Computed values

r2SCAN gives interstitial H at the tetragonal MoSi2(110)/N-terminated TiN(111) interface (A = 0.71 nm² per solute, coincidence lattice of 4:9 surface meshes, azimuthal rotation 0.1°, TiN strained by 0.9% and 0.6%) (remark: not checked against measurements; an idealized interface, with no sites tried inside the TiN; the fracture surfaces are metastable) a free-surface segregation energy from an interstitial site in bulk MoSi2 (negative if bound) (solute on the MoSi2 fracture surface) of -2.12 eV.